Simulation summary

Task: estimate the GGA-PBE result for trigonal VNb5Ta2N8 (No. 156) (at a pressure of 9 GPa).
Answer: calculated energy gap 0.00 eV

Q: What does GGA-PBEsol give for tetragonal ZrNbBa2O6 (No. 123)?
A: The compression modulus is 173 GPa.

Task: estimate the PET-OMAD-S (machine-learned potential) result for trigonal TaSi3C4 (No. 156).
Answer: Hill shear modulus 107.5 GPa, VRH Young's modulus 275.4 GPa, elastic stiffness c11 409.1 GPa, elastic stiffness c12 98.87 GPa, elastic stiffness c13 102.9 GPa and elastic stiffness c33 463.5 GPa

Q: What does PET-OMAD-S (machine-learned potential) give for InGaAsSb (R3m) (+1.5% biaxial strain in the (0001) plane)?
A: The volume per atom is 29.2 Å^3/atom.

Task: estimate the GGA-PBE result for rocksalt InN.
Answer: Debye temperature Θ_D from the average sound velocity 479.1 K
Experiment gives InN (P63mc) a Debye temperature of 660 K (298 K).

Q: What does vdW-DF give for monoclinic NbTa2CN2 (No. 8)?
A: The ΔH_f is -1.06 eV per atom.

Task: estimate the PET-OMat-S (machine-learned potential) result for MnAu2 (I4/mmm) (remark: without LO-TO splitting).
Answer: ω_max(Γ) 170 cm⁻¹

Task: estimate the GGA-PBEsol result for orthorhombic Al4As3Sb (No. 25).
Answer: ΔH_f -0.33 eV per atom

Q: What does optB86b-vdW give for TiNiGa (P-62m)?
A: The D(E) averaged from about 0.2 eV below to about 0.2 eV above E_F is 0.618 states/eV per atom.

Q: What does GGA-PBEsol give for rhombohedral Al3In2P2As3 (No. 160)?
A: The softest optical mode frequency at q = 0 (negative if unstable) is 39.31 cm⁻¹.

Task: estimate the PET-OMAD-S (machine-learned potential) result for rhombohedral Ga5In2As7 (No. 160) (remark: without LO-TO splitting).
Answer: ω_max(Γ) 262 cm⁻¹

Q: What does r²SCAN give for monoclinic Co2Na4O5 (No. 14)?
A: The net magnetic moment μ is 0.00 μB/atom.

Q: What does CHGNet 0.3.0 (machine-learned potential) give for rhombohedral CuCo6 (No. 166)?
A: The volume per atom is 11.0 Å^3/atom.

Q: What does GGA-PBEsol give for orthorhombic Ga4NiPdLa2 (No. 38)?
A: The D(E) averaged from about 0.2 eV below to about 0.2 eV above E_F is 0.667 states/eV per atom.

Q: What does GGA-PBEsol give for cubic Ga3Au (No. 223)?
A: The volume per atom is 17.5 Å^3/atom.

Task: estimate the GGA-PBEsol result for trigonal In2TlP3 (No. 156).
Answer: softest optical mode frequency at q = 0 (negative if unstable) 37.62 cm⁻¹